| Crystal | System | Theory | Remark | Initial-state O 1s core-level binding energy shift relative to the O average in the defect-free film [eV] | Initial-state ΔBE(O 1s) vs. the same atom without the defect [eV] |
|---|---|---|---|---|---|
| low-density amorphous structure of InGaZnO4 at 4.75 grams per cubic centimetre | O atom (bonded to 1 Ga and 3 Zn; 3.79 Å from the defect) at interstitial H (charge +1; as a hydroxyl; nearest metals In at 2.6 Å, In at 2.6 Å, Zn at 2.8 Å, In at 2.8 Å and Zn at 3.0 Å) | r2SCAN meta-GGA | not checked against measurements; a learned potential made the glass; without the cell's charged background, about 0.2 eV higher per unit of positive charge; with the core hole its sign may differ | 0.41 | 0.04 |